When the cesium lithium zinc phosphide CsLiZn2P2 (space group No. 164) is calculated with PET-OMat-S (machine-learned potential), the volume is 21.8 Å³/atom.
When Na2PbCdCl6 (space group R3) is calculated with vdW-DF-cx (remark: doubtful: it includes the strain energy of another functional's geometry), the formation energy is -1.51 eV/atom.
We ran GGA-PBEsol on AlGa3As3N (space group No. 25) and found that its volume is 19.0 Å³/atom.
We ran PET-OMAD-S (machine-learned potential) on Hf2Pt2Se7Te (space group Pm) (remark: doubtful: it includes the strain energy of another functional's geometry) and found that its formation energy is -0.76 eV/atom.